Calculated properties

Ba5Sb2OSe [P4/mmm] was studied in PBEsol+D3(BJ), where its formation energy equals -1.78 eV per atom.
C6H12AgN2O8 [P-1] (at 2 GPa) was studied in HSE06+D3(BJ), where its volume equals 8.5 Å³ per atom.
ordered RbI₁.₅Br₀.₅ [C2/m, no. 12] was studied in DFT-PBEsol (remark: doubtful), where its hole mass (harmonic mean over directions) equals 1.370 m_e.
Within HSE06+D3, xenon tetrafluoride [I4/m, no. 87] (at 4 GPa) is found to have a calculated band gap of 4.96 eV.
Cd₄SnSe₅ (cadmium tin selenide) [I4̄, no. 82] was studied in MACE-MPA-0 (machine-learned potential), where its bulk modulus equals 36 GPa.
Within DFT-HSE06, Ni₄AuAl₃ intermetallic [P4/mmm, no. 123] is found to have a calculated band gap of 0.00 eV.
CoIn₆ intermetallic [P4/mmm, no. 123] (-2% uniaxial strain along [100]) was studied in PET-OMat-S (machine-learned potential), where its volume equals 23.9 Å³ per atom.
ordered In₀.₇₅Ga₀.₂₅P [Amm2, no. 38] (+2.25% biaxial strain in the (001) plane, other dimensions held) was studied in DFT-r2SCAN, where its mean distance to the nearest neighbour equals 2.498 Å, its shortest distance from P to its first shell of neighbours equals 2.434 Å and its longest distance from P to its first shell of neighbours equals 2.613 Å.
MoNb₂S₂Se₄ [P3m1, no. 156] (+1.2% uniaxial strain along [11-20]) was studied in MS-PBEl, where its density of states within about 0.2 eV of the Fermi level equals 0.566 states/eV per atom.
Within SevenNet-l3i5 (machine-learned potential), Mg₂Cd₃InCu₂ intermetallic [C222, no. 21] (remark: doubtful: it relaxed to a cell whose proportions differ from the given one's by over 8%; without LO-TO splitting) is found to have a highest zone-center phonon of 252 cm⁻¹.
Within HSE12, NpNi2Ge2 [P4/mmm] (remark: doubtful: the result may owe much to the strain of another method's geometry) is found to have a density of states within about 0.4 eV of the Fermi level of 0.463 states/eV per atom.
Within HSE06+D3, C₄H₈N₂O₄ [C2/m, no. 12] (at 8 GPa) is found to have a calculated smallest direct gap of 4.607 eV.